NiSi2 (Fm-3m), silver substituting for silicon (Ag(Si))
functional: r2SCAN
Ag Bader charge: -0.16 e
atomic magnetic moment of silver: 0 μB
defect relaxation volume: 1.6 Å^3
d_min(Ag-Ni): 2.52 Å
d_min(Ag-Si): 2.65 Å

an extra Ag atom in phosphosilicate glass with one P to eight Si, charge +2, mean over cells' lowest sites
functional: r2SCAN
remark: the glass is a bond-switching model; charge or spin leaves the guest in some cells
net Bader charge of Ag: 1.06 e
total magnetisation: 0.9 μB